Calculated properties

At the r2SCAN+rVV10 level, a shorted capacitor of polar (Pca21) Hf0.5Zr0.5O2 (001) between Mo(110) electrodes (8 cation planes thick, ordered alloy, bcc Mo strained to fit the film, abrupt single-domain model, polarization counted from cubic fluorite, with V in place of all the outermost cations and 1/2 O added for each outermost cation at its top interface, polarized toward the top interface, at the interface that the polarization points toward) (remark: not checked against measurements; the film reconstructed here) shows a number of contacts from film O to electrode Mo, normalized by interface area of 22.7 per nm², a length of the shortest contact between oxygen in the film and molybdenum in the electrode of 2.04 Å, a mean interfacial bond length between film O and electrode Mo of 2.15 Å, a number of contacts from film V to electrode Mo, normalized by interface area of 22.7 per nm², a length of the shortest contact between vanadium in the film and molybdenum in the electrode of 2.61 Å and a mean interfacial bond length between film V and electrode Mo of 3.01 Å.